Relaxed structures from a DFT study of Re on In's site in free-standing monolayer InSe

They can include metastable forms and reference structures, such as a clean host or a free molecule. Learned potentials proposed many of the starting structures, and made any amorphous part.

A slab (In71ReSe72, charge +1, net moment 3 μB), relaxed in HSE06:
144
Lattice="24.2335 0 0 -12.1167 20.9868 0 0 0 21" pbc="T T F"
Se 20.173 2.345 7.808
Se 4.072 2.352 7.793
Se 2.017 5.838 7.836
Se -8.075 16.325 7.848
Se 8.045 16.307 7.817
Se 12.117 16.302 7.812
Se -6.047 19.812 7.826
Se 6.024 19.8 7.812
Se 8.092 2.333 7.855
Se 12.121 2.333 7.85
Se 16.151 2.332 7.86
Se -2.017 5.828 7.853
Se 6.065 5.843 7.858
Se 10.106 5.837 7.856
Se 14.142 5.835 7.863
Se 18.177 5.835 7.876
Se -4.043 9.321 7.885
Se -0.007 9.318 7.877
Se 4.033 9.325 7.864
Se 8.08 9.334 7.855
Se 12.122 9.334 7.865
Se 16.158 9.331 7.875
Se -6.065 12.824 7.883
Se -2.029 12.817 7.873
Se 2.006 12.815 7.864
Se 6.047 12.817 7.858
Se 10.094 12.825 7.864
Se 14.141 12.827 7.877
Se -4.047 16.318 7.873
Se -0.013 16.313 7.862
Se 4.022 16.312 7.86
Se -2.022 19.815 7.857
Se 2.005 19.813 7.851
Se 10.169 19.865 8.017
Se 0.006 2.217 8.068
Se -10.19 19.884 8.064
In 20.136 0.01 9.03
In 10.077 17.44 9.035
In 4.088 0.037 9.058
In 8.082 0 9.104
In 12.111 0.003 9.108
In 2.075 3.515 9.066
In 6.078 3.509 9.095
In 10.111 3.506 9.108
In 14.13 3.503 9.112
In 18.165 3.499 9.108
In 22.176 3.505 9.081
In -4.036 6.991 9.131
In 0.003 6.987 9.118
In 4.04 6.997 9.111
In 8.091 7.005 9.111
In 12.122 7.001 9.118
In 16.152 7.001 9.127
In -2.023 10.491 9.133
In 2.015 10.489 9.123
In 6.058 10.487 9.114
In 10.098 10.489 9.116
In 14.138 10.491 9.128
In 18.171 10.491 9.138
In -8.078 13.997 9.13
In -4.041 13.986 9.131
In -0.009 13.984 9.123
In 4.025 13.979 9.115
In 8.064 13.982 9.104
In 12.114 13.986 9.112
In -6.06 17.494 9.112
In -2.023 17.486 9.118
In 2.002 17.483 9.112
In 6.041 17.48 9.096
In 14.128 17.454 9.077
In 4.02 20.981 9.098
In 12.09 20.97 9.514
In 4.207 0.125 11.839
In 20.01 0.073 11.811
In 2.204 3.558 11.849
In 10.075 17.317 11.818
In 8.098 0.004 11.909
In 12.11 0.005 11.908
In 6.118 3.532 11.901
In 10.121 3.51 11.907
In 14.129 3.505 11.912
In 18.15 3.508 11.914
In 22.109 3.497 11.868
In -4.028 6.981 11.936
In 0.008 6.973 11.919
In 4.048 7.004 11.916
In 8.099 7.012 11.91
In 12.124 7.003 11.919
In 16.153 7.002 11.927
In -2.021 10.487 11.931
In 2.013 10.486 11.922
In 6.058 10.486 11.914
In 10.099 10.489 11.916
In 14.139 10.492 11.928
In 18.173 10.492 11.938
In -8.081 14.008 11.935
In -4.042 13.989 11.929
In -0.01 13.983 11.923
In 4.023 13.978 11.914
In 8.057 13.971 11.908
In 12.114 13.973 11.918
In 14.095 17.401 11.864
In -6.066 17.505 11.914
In -2.026 17.486 11.918
In 2.001 17.482 11.911
In 6.04 17.481 11.899
In 4.001 20.981 11.902
Re 11.975 20.883 12.268
Se 0.09 2.19 12.882
Se -10.138 19.972 12.886
Se 9.986 19.783 13.009
Se 8.103 2.337 13.16
Se 12.122 2.331 13.17
Se 16.147 2.323 13.161
Se 20.169 2.31 13.193
Se 4.11 2.367 13.207
Se -1.997 5.775 13.188
Se 2.031 5.816 13.187
Se 6.076 5.847 13.163
Se 10.105 5.835 13.17
Se 14.138 5.829 13.177
Se 18.176 5.824 13.179
Se -4.036 9.312 13.187
Se -0.002 9.301 13.174
Se 4.038 9.324 13.175
Se 8.081 9.334 13.175
Se 12.117 9.333 13.178
Se 16.154 9.328 13.19
Se -6.068 12.835 13.186
Se -2.026 12.819 13.186
Se 2.01 12.816 13.178
Se 6.047 12.818 13.17
Se 10.088 12.829 13.165
Se 14.133 12.834 13.18
Se -4.058 16.331 13.17
Se -0.011 16.318 13.175
Se 4.03 16.318 13.158
Se 8.058 16.313 13.171
Se 12.092 16.324 13.192
Se -8.105 16.37 13.185
Se -6.049 19.833 13.184
Se -2.019 19.821 13.17
Se 2.002 19.815 13.167
Se 6.023 19.812 13.17

A slab (In71ReSe72, net moment 4 μB), relaxed in HSE06:
144
Lattice="24.2335 0 0 -12.1167 20.9868 0 0 0 21" pbc="T T F"
Se 4.047 2.337 7.814
Se 8.077 2.33 7.84
Se 12.117 2.332 7.829
Se 16.157 2.33 7.841
Se 20.186 2.336 7.814
Se -2.015 5.832 7.826
Se 2.015 5.832 7.826
Se 6.057 5.83 7.84
Se 10.097 5.83 7.83
Se 14.137 5.829 7.83
Se 18.177 5.83 7.84
Se -4.038 9.327 7.833
Se 0 9.323 7.842
Se 4.038 9.327 7.833
Se 8.078 9.327 7.829
Se 12.117 9.328 7.83
Se 16.156 9.327 7.829
Se -6.058 12.826 7.833
Se -2.019 12.825 7.832
Se 2.02 12.825 7.833
Se 6.059 12.826 7.833
Se 10.096 12.827 7.84
Se 14.137 12.827 7.84
Se -8.073 16.325 7.825
Se -4.042 16.325 7.842
Se 0 16.323 7.833
Se 4.043 16.326 7.843
Se 8.074 16.326 7.827
Se 12.116 16.314 7.814
Se -6.057 19.816 7.825
Se -2.019 19.82 7.833
Se 2.02 19.82 7.834
Se 6.059 19.816 7.827
Se 0 2.243 8.024
Se -10.173 19.865 8.023
Se 10.174 19.865 8.025
In 4.066 0.019 9.092
In 12.117 0.001 9.084
In 20.168 0.019 9.094
In 2.049 3.511 9.093
In 6.054 3.496 9.09
In 10.1 3.498 9.085
In 14.134 3.498 9.085
In 18.179 3.496 9.09
In 22.185 3.511 9.093
In -4.033 6.996 9.088
In 0 6.989 9.096
In 4.034 6.996 9.089
In 8.08 6.997 9.085
In 12.117 6.996 9.083
In 16.154 6.997 9.085
In -6.059 10.493 9.084
In -2.02 10.494 9.088
In 2.021 10.495 9.088
In 6.059 10.493 9.084
In 10.097 10.491 9.085
In 14.137 10.491 9.085
In -8.074 13.996 9.088
In -4.038 13.99 9.088
In 0 13.991 9.086
In 4.039 13.99 9.088
In 8.075 13.996 9.089
In 12.117 13.996 9.09
In -6.063 17.492 9.096
In -2.018 17.489 9.088
In 2.018 17.489 9.089
In 6.064 17.492 9.097
In 10.1 17.457 9.094
In 14.134 17.456 9.092
In -4.041 20.982 9.089
In 4.042 20.982 9.089
In 0.002 -0.001 9.49
In 4.113 0.05 11.878
In 12.117 0.002 11.883
In 20.122 0.05 11.88
In 2.098 3.535 11.879
In 6.066 3.503 11.893
In 10.102 3.5 11.884
In 14.131 3.5 11.884
In 18.167 3.503 11.893
In 22.134 3.536 11.879
In -4.038 7.006 11.89
In 0 6.99 11.899
In 4.037 7.005 11.89
In 8.082 6.999 11.883
In 12.117 6.996 11.883
In 16.151 6.999 11.883
In -6.06 10.493 11.882
In -2.02 10.496 11.887
In 2.02 10.496 11.887
In 6.06 10.493 11.883
In 10.097 10.488 11.883
In 14.137 10.488 11.883
In -8.068 13.987 11.89
In -4.037 13.989 11.887
In 0 13.991 11.886
In 4.037 13.989 11.887
In 8.069 13.988 11.891
In 12.117 13.982 11.893
In 10.104 17.403 11.88
In 14.13 17.4 11.878
In -6.063 17.492 11.898
In -2.017 17.488 11.887
In 2.017 17.489 11.887
In 6.063 17.492 11.899
In -4.031 20.981 11.89
In 4.031 20.981 11.891
Re 0 -0.001 12.233
Se -0.001 2.356 12.991
Se -10.076 19.809 12.988
Se 10.075 19.809 12.994
Se 8.086 2.331 13.138
Se 12.117 2.332 13.14
Se 16.147 2.331 13.138
Se 6.062 5.837 13.138
Se 10.099 5.831 13.138
Se 14.135 5.831 13.138
Se 18.171 5.838 13.138
Se -4.042 9.335 13.142
Se 0 9.331 13.138
Se 4.042 9.335 13.142
Se 8.078 9.328 13.14
Se 12.117 9.326 13.138
Se 16.156 9.328 13.139
Se -6.053 12.819 13.142
Se -2.018 12.826 13.141
Se 2.018 12.826 13.141
Se 6.053 12.819 13.142
Se 10.093 12.818 13.138
Se 14.141 12.818 13.137
Se -4.036 16.322 13.138
Se 0 16.321 13.142
Se 4.036 16.321 13.139
Se -2.011 19.819 13.142
Se 2.011 19.82 13.142
Se 4.061 2.345 13.186
Se 20.172 2.345 13.186
Se -2.028 5.853 13.166
Se 2.028 5.852 13.166
Se -8.062 16.304 13.165
Se 8.063 16.304 13.166
Se 12.117 16.298 13.186
Se -6.034 19.817 13.165
Se 6.034 19.817 13.166

A slab (In71ReSe72, net moment 4 μB), relaxed in HSE06:
144
Lattice="24.2335 0 0 -12.1167 20.9868 0 0 0 21" pbc="T T F"
Se 4.047 2.339 7.815
Se 8.074 2.331 7.841
Se 12.115 2.333 7.825
Se 16.156 2.331 7.835
Se 20.189 2.339 7.812
Se -2.015 5.827 7.825
Se 2.014 5.827 7.828
Se 6.055 5.828 7.841
Se 10.094 5.828 7.828
Se 14.134 5.829 7.825
Se 18.176 5.829 7.834
Se -4.039 9.324 7.827
Se -0.001 9.319 7.837
Se 4.037 9.322 7.83
Se 8.077 9.326 7.825
Se 12.115 9.327 7.824
Se 16.153 9.326 7.821
Se -6.06 12.826 7.825
Se -2.021 12.824 7.823
Se 2.018 12.823 7.824
Se 6.056 12.823 7.826
Se 10.096 12.827 7.834
Se 14.135 12.827 7.834
Se -8.076 16.327 7.822
Se -4.045 16.326 7.835
Se -0.002 16.323 7.824
Se 4.042 16.325 7.834
Se 8.072 16.323 7.819
Se 12.118 16.316 7.81
Se -6.061 19.817 7.824
Se -2.024 19.822 7.829
Se 2.017 19.821 7.825
Se 6.055 19.816 7.819
Se 0.001 2.235 8.026
Se -10.177 19.869 8.021
Se 10.175 19.867 8.018
In 4.063 0.02 9.089
In 12.114 0.001 9.078
In 20.168 0.018 9.084
In 2.047 3.506 9.096
In 6.053 3.495 9.093
In 10.098 3.498 9.084
In 14.133 3.498 9.08
In 18.179 3.495 9.086
In 22.189 3.506 9.096
In -4.034 6.993 9.083
In -0.001 6.987 9.094
In 4.032 6.992 9.089
In 8.078 6.997 9.084
In 12.115 6.995 9.079
In 16.153 6.997 9.078
In -2.021 10.493 9.08
In 2.019 10.492 9.082
In 6.057 10.49 9.079
In 10.096 10.491 9.08
In 14.135 10.491 9.078
In 18.173 10.491 9.075
In -8.077 13.996 9.082
In -4.039 13.989 9.08
In -0.001 13.99 9.077
In 4.037 13.988 9.08
In 8.073 13.994 9.082
In 12.116 13.997 9.085
In -6.066 17.492 9.091
In -2.02 17.489 9.081
In 2.016 17.489 9.079
In 6.063 17.492 9.089
In 10.098 17.459 9.084
In 14.133 17.462 9.09
In -4.044 20.982 9.087
In 4.038 20.982 9.082
In 12.115 20.981 9.499
In 12.115 0.001 11.877
In 4.117 0.053 11.877
In 20.112 0.052 11.87
In 2.096 3.532 11.884
In 6.068 3.505 11.896
In 10.103 3.5 11.882
In 14.131 3.5 11.879
In 18.166 3.503 11.889
In 22.141 3.531 11.883
In -4.038 7.004 11.885
In -0.003 6.99 11.896
In 4.035 7.004 11.89
In 8.082 7.001 11.882
In 12.116 6.996 11.879
In 16.15 7 11.877
In -2.022 10.495 11.879
In 2.018 10.496 11.881
In 6.057 10.491 11.878
In 10.096 10.49 11.878
In 14.136 10.488 11.876
In 18.173 10.492 11.874
In -8.07 13.987 11.883
In -4.038 13.988 11.878
In -0.002 13.99 11.877
In 4.035 13.988 11.879
In 8.064 13.985 11.884
In 12.116 13.984 11.888
In 10.1 17.399 11.871
In 14.13 17.407 11.877
In -6.065 17.489 11.893
In -2.018 17.487 11.88
In 2.015 17.487 11.878
In 6.062 17.491 11.891
In -4.031 20.979 11.889
In 4.026 20.978 11.884
Re 12.106 20.975 12.24
Se 0.002 2.346 13.002
Se -10.076 19.816 12.991
Se 10.06 19.805 12.991
Se 8.088 2.33 13.138
Se 12.118 2.33 13.136
Se 16.146 2.329 13.132
Se 6.062 5.84 13.139
Se 10.099 5.831 13.136
Se 14.135 5.831 13.133
Se 18.169 5.838 13.133
Se -4.043 9.335 13.134
Se -0.002 9.331 13.133
Se 4.039 9.335 13.138
Se 8.077 9.33 13.136
Se 12.117 9.327 13.133
Se 16.155 9.328 13.133
Se -6.054 12.818 13.134
Se -2.019 12.826 13.133
Se 2.016 12.827 13.134
Se 6.049 12.818 13.136
Se 10.091 12.82 13.131
Se 14.14 12.818 13.131
Se -4.037 16.319 13.131
Se -0.001 16.319 13.134
Se 4.034 16.321 13.129
Se -2.012 19.817 13.138
Se 2.008 19.817 13.136
Se 4.064 2.345 13.19
Se 20.17 2.344 13.182
Se -2.029 5.851 13.164
Se 2.024 5.85 13.165
Se -8.064 16.304 13.161
Se 8.059 16.302 13.158
Se 12.115 16.301 13.18
Se -6.036 19.814 13.163
Se 6.029 19.816 13.159

A slab (In71ReSe72, charge -1, net moment 5 μB), relaxed in HSE06:
144
Lattice="24.2335 0 0 -12.1167 20.9868 0 0 0 21" pbc="T T F"
Se 0 2.3 7.796
Se 4.03 2.326 7.85
Se 8.074 2.331 7.842
Se 12.117 2.332 7.843
Se 16.16 2.331 7.842
Se 20.204 2.326 7.85
Se -2.017 5.821 7.848
Se 2.017 5.821 7.848
Se 6.056 5.826 7.842
Se 10.096 5.829 7.843
Se 14.137 5.829 7.843
Se 18.178 5.826 7.842
Se -4.038 9.324 7.844
Se 0 9.325 7.843
Se 4.038 9.324 7.844
Se 8.078 9.327 7.843
Se 12.117 9.328 7.843
Se 16.156 9.327 7.843
Se -6.061 12.827 7.843
Se -2.02 12.825 7.843
Se 2.02 12.825 7.843
Se 6.061 12.827 7.844
Se 10.099 12.829 7.842
Se 14.135 12.829 7.842
Se -8.084 16.329 7.848
Se -4.041 16.324 7.842
Se 0 16.324 7.843
Se 4.041 16.324 7.843
Se 8.084 16.329 7.848
Se 12.117 16.334 7.849
Se -10.125 19.837 7.796
Se -6.067 19.823 7.848
Se -2.022 19.822 7.843
Se 2.023 19.822 7.843
Se 6.067 19.823 7.848
Se 10.125 19.837 7.796
In -1.968 3.459 9.086
In 1.969 3.459 9.086
In 6.04 3.487 9.095
In 10.091 3.493 9.094
In 14.143 3.493 9.094
In 18.194 3.487 9.096
In -4.029 6.984 9.097
In 0 6.985 9.1
In 4.029 6.984 9.097
In 8.071 6.992 9.094
In 12.117 6.995 9.094
In 16.163 6.992 9.094
In -6.055 10.495 9.094
In -2.018 10.489 9.095
In 2.018 10.489 9.095
In 6.056 10.495 9.094
In 10.097 10.501 9.094
In 14.137 10.501 9.094
In -8.082 14.005 9.097
In -4.041 13.994 9.095
In 0 13.991 9.094
In 4.042 13.994 9.095
In 8.083 14.005 9.097
In 12.117 14.012 9.095
In -6.067 17.494 9.1
In -2.024 17.489 9.095
In 2.024 17.489 9.095
In 6.068 17.494 9.1
In -10.105 17.552 9.085
In 10.105 17.552 9.086
In -8.136 20.962 9.085
In -4.053 20.983 9.097
In 0 20.983 9.094
In 4.054 20.983 9.097
In 8.137 20.962 9.086
In 0 0 9.281
In -1.969 3.442 11.887
In 1.97 3.442 11.888
In 6.039 3.487 11.892
In 10.091 3.493 11.892
In 14.143 3.493 11.893
In 18.194 3.487 11.892
In -4.025 6.982 11.895
In 0 6.979 11.9
In 4.026 6.982 11.895
In 8.071 6.992 11.893
In 12.117 6.995 11.892
In 16.163 6.992 11.893
In -6.055 10.495 11.892
In -2.017 10.488 11.894
In 2.018 10.488 11.894
In 6.055 10.495 11.893
In 10.097 10.501 11.892
In 14.137 10.501 11.892
In -8.082 14.009 11.895
In -4.042 13.995 11.894
In 0 13.991 11.893
In 4.042 13.995 11.894
In 8.083 14.009 11.895
In 12.117 14.013 11.892
In -6.073 17.497 11.899
In -2.024 17.49 11.894
In 2.025 17.49 11.894
In 6.073 17.497 11.899
In -10.12 17.56 11.887
In 10.12 17.56 11.888
In -8.151 20.971 11.887
In -4.057 20.982 11.895
In 0 20.983 11.892
In 4.057 20.982 11.895
In 8.151 20.971 11.888
Re 0 0 12.04
Se 4.028 2.325 13.136
Se 8.073 2.332 13.145
Se 12.117 2.332 13.143
Se 16.16 2.332 13.145
Se 20.206 2.325 13.137
Se -2.019 5.815 13.14
Se 2.019 5.815 13.14
Se 6.056 5.825 13.145
Se 10.097 5.829 13.143
Se 14.137 5.829 13.143
Se 18.177 5.825 13.145
Se -4.039 9.325 13.144
Se 0 9.325 13.147
Se 4.039 9.325 13.144
Se 8.078 9.327 13.143
Se 12.117 9.328 13.143
Se 16.156 9.327 13.143
Se -6.061 12.826 13.144
Se -2.02 12.825 13.144
Se 2.02 12.825 13.144
Se 6.061 12.826 13.144
Se 10.1 12.829 13.145
Se 14.134 12.829 13.145
Se -8.09 16.331 13.139
Se -4.041 16.324 13.146
Se 0 16.324 13.144
Se 4.041 16.324 13.147
Se 8.091 16.331 13.14
Se 12.117 16.336 13.136
Se -6.071 19.828 13.14
Se -2.021 19.822 13.144
Se 2.022 19.822 13.144
Se 6.072 19.828 13.14
Se 0 2.308 13.204
Se -10.117 19.832 13.204
Se 10.118 19.832 13.204

A slab (In71ReSe72, charge +2, net moment 2 μB), relaxed in rev-vdW-DF2:
144
Lattice="24.2958 0 0 -12.1479 21.0408 0 0 0 21" pbc="T T F"
Se 8.113 2.336 7.841
Se 12.148 2.336 7.842
Se 16.183 2.336 7.841
Se 4.093 2.363 7.753
Se 20.203 2.363 7.751
Se 10.125 5.846 7.843
Se 14.171 5.846 7.843
Se -2.024 5.884 7.791
Se 2.024 5.884 7.791
Se 6.08 5.859 7.84
Se 18.217 5.858 7.841
Se 12.148 9.35 7.843
Se -4.049 9.359 7.848
Se 0 9.363 7.847
Se 4.05 9.359 7.848
Se 8.097 9.353 7.841
Se 16.199 9.353 7.842
Se 10.115 12.848 7.841
Se 14.182 12.848 7.841
Se -6.068 12.855 7.849
Se -2.022 12.86 7.848
Se 2.022 12.86 7.847
Se 6.068 12.855 7.849
Se -8.065 16.347 7.792
Se 8.064 16.346 7.791
Se 12.148 16.316 7.753
Se -4.04 16.36 7.848
Se 0 16.363 7.848
Se 4.04 16.36 7.847
Se -6.04 19.852 7.791
Se -2.018 19.869 7.849
Se 2.019 19.869 7.848
Se 6.041 19.852 7.792
Se 0 2.222 7.992
Se -10.222 19.93 7.993
Se 10.225 19.93 7.992
In 4.102 0.021 9
In 20.196 0.02 8.998
In 2.068 3.542 8.999
In 22.228 3.542 8.998
In 10.115 17.48 8.999
In 14.181 17.48 9
In 8.114 0 9.128
In 12.149 0.006 9.142
In 16.183 0 9.127
In 6.102 3.524 9.111
In 10.137 3.515 9.137
In 14.159 3.515 9.137
In 18.194 3.523 9.111
In -4.057 7.027 9.127
In 0.001 7.029 9.115
In 4.057 7.026 9.127
In 8.112 7.022 9.136
In 12.148 7.014 9.138
In 16.184 7.022 9.137
In -2.026 10.53 9.142
In 2.027 10.53 9.141
In 6.079 10.518 9.141
In 10.123 10.505 9.136
In 14.173 10.505 9.137
In 18.217 10.518 9.142
In -8.091 14.015 9.128
In -4.042 14.021 9.142
In 0 14.028 9.144
In 4.042 14.022 9.142
In 8.092 14.015 9.127
In 12.148 13.995 9.111
In -6.061 17.527 9.116
In -2.016 17.531 9.142
In 2.016 17.531 9.142
In 6.06 17.526 9.116
In 0.001 0 9.507
In 4.242 0.13 11.796
In 20.055 0.131 11.794
In 2.232 3.608 11.795
In 22.062 3.608 11.794
In 10.14 17.303 11.795
In 14.155 17.304 11.796
In 8.116 0.002 11.943
In 16.181 0.002 11.942
In 6.13 3.54 11.926
In 10.141 3.516 11.945
In 14.156 3.516 11.945
In 18.166 3.539 11.926
In -4.059 7.028 11.942
In 0.001 7.012 11.924
In 4.059 7.028 11.942
In 8.115 7.025 11.945
In 12.148 7.014 11.948
In 16.181 7.024 11.945
In -2.023 10.526 11.949
In 2.023 10.526 11.949
In 10.122 10.502 11.945
In 14.174 10.502 11.945
In -8.091 14.012 11.943
In -4.044 14.026 11.95
In 4.044 14.026 11.949
In 8.092 14.012 11.942
In 12.148 13.963 11.927
In -6.076 17.536 11.926
In -2.021 17.531 11.95
In 2.021 17.531 11.949
In 6.076 17.535 11.925
In 12.149 0.007 11.951
In 6.08 10.517 11.95
In 18.216 10.518 11.951
In 0 14.028 11.954
Re 0.003 0.001 12.253
Se 0 2.228 12.938
Se -10.218 19.928 12.94
Se 10.221 19.928 12.936
Se 4.068 2.349 13.229
Se 8.105 2.337 13.233
Se 12.148 2.338 13.249
Se 16.191 2.337 13.232
Se 20.229 2.348 13.23
Se -2.014 5.814 13.232
Se 2.014 5.814 13.232
Se 10.124 5.845 13.243
Se 14.172 5.845 13.243
Se 6.076 5.851 13.232
Se 18.22 5.851 13.232
Se -4.046 9.348 13.242
Se 0 9.33 13.23
Se 4.046 9.347 13.241
Se 8.099 9.352 13.249
Se 12.148 9.351 13.243
Se 16.197 9.352 13.249
Se -6.076 12.863 13.243
Se -2.025 12.858 13.247
Se 2.026 12.858 13.247
Se 6.076 12.863 13.241
Se 10.119 12.854 13.232
Se 14.177 12.854 13.233
Se 12.147 16.344 13.23
Se -8.12 16.39 13.233
Se -4.068 16.376 13.231
Se 0 16.366 13.247
Se 4.068 16.376 13.231
Se 8.12 16.39 13.233
Se -6.105 19.879 13.234
Se -2.029 19.872 13.242
Se 2.031 19.872 13.242
Se 6.107 19.879 13.232

A slab (In71ReSe72, charge +1, net moment 1 μB), relaxed in rev-vdW-DF2:
144
Lattice="24.2958 0 0 -12.1479 21.0408 0 0 0 21" pbc="T T F"
Se 8.103 2.338 7.842
Se 12.145 2.337 7.836
Se 16.185 2.334 7.83
Se 4.073 2.359 7.778
Se 20.215 2.35 7.76
Se 10.121 5.846 7.841
Se 14.17 5.845 7.836
Se -2.022 5.873 7.78
Se 2.021 5.863 7.81
Se 6.074 5.854 7.844
Se 18.218 5.854 7.829
Se -4.049 9.355 7.839
Se 0.002 9.357 7.842
Se 8.095 9.353 7.843
Se 12.144 9.352 7.84
Se 16.196 9.353 7.833
Se -6.072 12.856 7.839
Se -2.022 12.859 7.84
Se 2.025 12.859 7.844
Se 10.113 12.853 7.84
Se 14.174 12.854 7.837
Se 12.137 16.334 7.772
Se -8.072 16.35 7.782
Se -4.043 16.362 7.839
Se 0.001 16.363 7.841
Se 4.047 16.362 7.844
Se 8.083 16.363 7.81
Se -6.051 19.858 7.793
Se -2.021 19.871 7.843
Se 2.024 19.87 7.844
Se 6.058 19.857 7.792
Se 4.049 9.353 7.851
Se 6.073 12.859 7.852
Se -0.011 2.212 7.978
Se -10.23 19.929 7.993
Se 10.233 19.943 7.966
In 4.079 0.01 9.026
In 20.221 0.013 9.04
In 2.03 3.513 9.035
In 22.233 3.533 9.03
In 10.122 17.529 9.042
In 14.179 17.489 9.023
In 12.151 0.004 9.133
In 6.084 3.516 9.118
In 10.131 3.511 9.131
In 14.166 3.509 9.126
In 18.211 3.511 9.099
In -4.047 7.014 9.113
In -0.009 7.016 9.113
In 4.047 7.016 9.131
In 8.104 7.02 9.134
In 12.148 7.014 9.131
In 16.191 7.017 9.124
In -2.026 10.524 9.131
In 2.024 10.526 9.137
In 6.076 10.521 9.141
In 10.121 10.514 9.133
In 14.172 10.513 9.128
In 18.218 10.517 9.129
In -8.096 14.026 9.117
In -4.046 14.022 9.129
In 0 14.027 9.135
In 4.045 14.026 9.138
In 8.097 14.033 9.13
In 12.143 14.015 9.111
In -6.072 17.529 9.106
In -2.019 17.532 9.132
In 2.022 17.533 9.134
In 6.07 17.538 9.118
In -4.045 21.039 9.123
In 4.054 21.038 9.119
In 24.29 0 9.55
In 20.192 0.037 11.838
In 4.184 0.109 11.822
In 22.17 3.546 11.825
In 2.142 3.552 11.835
In 14.144 17.37 11.818
In 10.132 17.458 11.843
In 8.105 -0.001 11.935
In 12.154 0.004 11.941
In 16.21 -0.001 11.931
In 6.106 3.531 11.929
In 10.136 3.511 11.938
In 14.17 3.509 11.933
In 18.207 3.51 11.909
In -4.046 7.007 11.926
In -0.008 7.003 11.922
In 4.047 7.014 11.943
In 8.108 7.023 11.941
In 12.151 7.014 11.939
In 16.194 7.015 11.932
In -2.026 10.52 11.937
In 2.021 10.522 11.943
In 6.077 10.522 11.949
In 10.122 10.512 11.94
In 14.174 10.511 11.935
In 18.218 10.515 11.936
In -8.097 14.025 11.93
In -4.049 14.026 11.936
In -0.001 14.027 11.943
In 4.046 14.029 11.944
In 8.101 14.037 11.942
In 12.139 13.999 11.922
In -6.085 17.537 11.916
In -2.024 17.532 11.938
In 2.024 17.533 11.941
In 6.078 17.542 11.928
Re 0.05 0.001 12.269
Se -10.194 19.912 13.008
Se -0.006 2.217 13.065
Se 10.261 19.956 13.106
Se 8.103 2.337 13.224
Se 12.152 2.339 13.234
Se 16.203 2.337 13.215
Se 20.247 2.328 13.199
Se 4.061 2.353 13.231
Se -2.017 5.81 13.223
Se 2.006 5.811 13.227
Se 10.125 5.845 13.232
Se 14.176 5.843 13.227
Se 18.226 5.837 13.211
Se 6.076 5.851 13.23
Se -4.049 9.339 13.222
Se -0.004 9.332 13.221
Se 4.044 9.346 13.234
Se 16.197 9.348 13.23
Se 8.1 9.353 13.24
Se 12.149 9.352 13.23
Se -6.08 12.861 13.224
Se -2.028 12.857 13.231
Se 2.023 12.858 13.237
Se 6.079 12.869 13.233
Se 10.121 12.858 13.228
Se 14.172 12.861 13.217
Se -8.12 16.387 13.222
Se -4.068 16.374 13.215
Se -0.002 16.367 13.233
Se 4.062 16.375 13.226
Se 8.121 16.401 13.229
Se 12.132 16.358 13.218
Se -6.103 19.876 13.224
Se -2.028 19.873 13.228
Se 2.038 19.876 13.225
Se 6.111 19.879 13.227
